At the PBEsol level, interstitial H at the Σ3 (112)[11̄0] symmetric tilt grain boundary in CsCl-type RuAl (solute coverage 1.15 atoms/nm²) (remark: not checked against measurements) shows a minimum E_seg with respect to an equivalent bulk RuAl site (negative if bound) of -0.35 eV.